First-principles data

Calculations on the (001) surface of Y2Nb2C3 in C2/m (10.9 Å film) with HISS+SOC yield a work function of 3.77 eV.

Calculations on the tetragonal BaMgGaSn2(100) surface in I-4m2, no. 119 (4.7 Å film) with MS0 yield a work function of 3.20 eV.

With DFT-PBEsol, we obtain for the tetragonal Co2PtNi2(110) surface in I4/mmm, no. 139 (7.3 Å film) a work function of 5.11 eV.

Calculations on the tetragonal HfZr4C4N(110) surface in I4/mmm, no. 139 (9.3 Å film) with r2SCAN+SOC yield a work function of 3.48 eV.

Calculations on the (001) surface of YbB12 in Fm-3m (7.5 Å film) with DFT-PBEsol yield a work function of 5.16 eV. Measurements on YbB12 (phase not stated) find a work function of 4.2 eV (compact sample, effective value at 1900 K, thermionic emission).

Calculations on the tetragonal MoIr(110) surface in P4/mmm, no. 123 (5.8 Å film) with r2SCAN+SOC yield a work function of 4.66 eV.

Calculations on the monoclinic BaPdIn(001) surface in C2/m, no. 12 (17.1 Å film) with DFT (r2SCAN) yield a work function of 2.23 eV.

With N12-SX, we obtain for a (001) film of SrMgZn (about 8 Å thick (on the ordered crystal's own axes)) a work function of 2.05 eV.

Calculations on a (11-20) film of LaYO2 (about 13 Å thick (on the ordered crystal's own axes)) with HSE12+SOC yield a work function of 2.24 eV.

Calculations on the (001) surface of YNi4As2 in P42/mnm (5.6 Å film) with hybrid DFT (HSE06) yield a work function of 4.13 eV.

With hybrid DFT (HSE06), we obtain for a sheet of rhombohedral PbSnSe2 in R3m, no. 160 (4 layers) (remark: doubtful) a work function of 5.59 eV.

Calculations on the (110) surface of Mg2RhAu in P4/mmm (13.7 Å film) with HISS+SOC yield a work function of 4.38 eV.

Calculations on the hexagonal LaRuIn(10-10) surface in P-62m, no. 189 (12.9 Å film) with DFT-PBEsol yield a work function of 2.93 eV.

Calculations on the monoclinic Pt2Pd2Ni5(100) surface in C2/m, no. 12 (10.4 Å film) with DFT (r2SCAN) yield a work function of 4.63 eV.

Calculations on the rhombohedral ZnSnSbBi(11-20) surface in R3m, no. 160 (6.8 Å film) with hybrid DFT (HSE06) (remark: doubtful: this k-mesh is coarse for a metal) yield a work function of 4.91 eV.

With vdW-DF-cx, we obtain for the orthorhombic AgCuNiSn(010) surface in Ama2, no. 40 (8.9 Å film) a work function of 4.50 eV.

With DFT (r2SCAN), we obtain for the rhombohedral Ru2Ni3Cu2(11-20) surface in R3m, no. 160 (6.4 Å film) (remark: doubtful) a work function of 4.47 eV.

Calculations on the (10-10) surface of Y3ZnGa3Ge2 in P-62m (6.1 Å film) with r2SCAN+SOC yield a work function of 3.00 eV.

With r2SCAN+SOC, we obtain for the orthorhombic Rb2PtTe2(100) surface in Immm, no. 71 (10.0 Å film) (remark: doubtful) a work function of 3.28 eV.

Calculations on the (110) surface of MgNi2Sb in Fm-3m (10.8 Å film) with DFT-PBEsol yield a work function of 4.10 eV.

With DFT (r2SCAN), we obtain for the tetragonal Ir2PtNiAl4(110) surface in P4mm, no. 99 (8.3 Å film) a work function of 5.00 eV.

With r2SCAN+rVV10, we obtain for the rhombohedral Sc4Ir2Rh(10-11) surface in R-3m, no. 166 (7.6 Å film) a work function of 3.06 eV.

Calculations on the (001) surface of ZnSn4 in Ccce (9.8 Å film) with DFT (r2SCAN) yield a work function of 4.30 eV.

Calculations on the rhombohedral V7W6(10-11) surface in R-3m, no. 166 (12.6 Å film) with hybrid DFT (HSE06) yield a work function of 4.24 eV.